Simulation summary

formula & symmetry & case & functional & remark & result \\
\hline
Li$_{4}$CrFe$_{3}$O$_{8}$ & #10 & -0.8% (001) biaxial strain & CHGNet 0.3.0 (machine-learned potential) & - & energy relative to the unstrained structure 0.939 meV atom⁻¹; direction-averaged in-plane stress σ$_{ip}$ (positive for tension) -1.985 GPa \\
V$_{9}$Se$_{8}$ & #1 & - & r2SCAN meta-GGA & - & maximum distance from Se to its first-shell neighbors 2.703 angstrom \\
Zr$_{2}$MnCu & #71 & -1.5% (001) biaxial strain & SG4 & - & average volume per atom 16 Å3/atom \\
Zr4HfAlN6 & C2/m & - & PET-OMat-S (machine-learned potential) & without LO-TO splitting & highest-frequency Γ mode without LO–TO splitting 730 cm^-1 \\
Ca2UP2O10 & C2/m & - & HLE16 & doubtful & hole eff. mass (directional harmonic avg.) 3.887 mₑ \\
CaPtO3 & P6322 & - & DFT-LDA & doubtful & hole eff. mass (directional harmonic avg.) 2.227 mₑ \\
GeBi2S2Te2 & Pmm2 & - & r2SCAN+SOC & - & average volume per atom 31 Å3/atom \\
VSeSN$_{3}$Cl$_{2}$ & #2 & - & rev-vdW-DF2 & doubtful & electron band mass 3.96 mₑ \\